Compound, Space group, Case, experiment, Theory, E_f [eV per atom]
Ba7PdAl16O32, P1, -, -, r2SCAN0, -3.25
Si₂₉C₃, "I4̄3m, #217", no spin, -, B3LYP, 0.16
α-P₄S₃, -, -, formation enthalpy -37 kcal/mol (298 K), r2SCAN+rVV10, -0.15
Ag₂HgGeTe₂Se₂, "C2, #5", -, -, HSE06+D3, -0.16
barium copper oxide Ba₂Cu₂O₃, "C2/m, #12", -, -, r²SCAN, -1.83
intermetallic FeCo₄Ni₄, "I4/mmm, #139", -, -, r²SCAN, -0.02
Mn3Fe5, Cmmm, -, -, r²SCAN, 0.08
strontium copper oxide SrCu₂O₂, "I4₁/amd, #141", -, -, r²SCAN, -1.52
scandium indium sulfide Sc₄InS₆, "Cmcm, #63", -, -, r2SCAN+rVV10, -1.91
SrTeO4, P21/c, no spin, -, r2SCAN+rVV10, -2.04
intermetallic Ca₆Pd₅, "Immm, #71", -, -, r²SCAN, -0.62
NaPt3Si2, Imma, -, -, r²SCAN, -0.72
TiSnO4, Cmmm, no spin, -, r2SCAN+U+rVV10, -2.63
zinc hafnium nitride ZnHf₄N₃, "P6₃/mmc, #194", -, -, r2SCANh, -1.47
Ca₂MnSi₂O₇, "P4̄2₁m, #113", -, -, HSE, -2.91
strontium titanium oxide Sr₅Ti₅O₁₃, "P1̄, #2", -, -, r²SCAN, -3.23
Ba3SnN, P63/mmc, -, -, r²SCAN, -0.73
thallium cadmium bromide Tl₂CdBr₈, "C2/m, #12", -, -, r2SCAN+rVV10, -0.69
LaScO3, R-3c, -, -, r2SCAN+rVV10, -3.88
thulium manganese germanide TmMnGe, "P6̄2m, #189", -, -, r²SCAN, -0.70
calcium magnesium oxide CaMgO₂, "Pmmn, #59", -, -, r²SCAN, -3.00
InSiS3, P-31m, -, -, optB86b-vdW, -0.63
intermetallic La₄Ru, "Pbcm, #57", -, -, r²SCAN, -0.17
Na₂BrCl, "P4/mmm, #123", -, -, r²SCAN, -1.94
intermetallic Na₅SnBi₄, "P4/mmm, #123", -, -, r2SCAN+rVV10, -0.35
rhodium tin germanide Rh₂SnGe, "P2₁, #4", -, -, r²SCAN, -0.45
intermetallic TiMo₄, "I4/m, #87", -, -, r²SCAN, -0.12
Cu₃PSe₃S, "Cm, #8", -, -, r2SCAN+rVV10, -0.23
Cd₄SiS₆, "Cc, #9", -, -, r²SCAN, -0.81
Nd₃P₂Te, "P3̄m1, #164", -, -, r²SCAN, -1.84
G-type Pr₂Si₂O₇, -, -, -, HSE, -3.29
Cu₂CdSiTe₂S₂, "C2, #5", -, -, r²SCAN, -0.40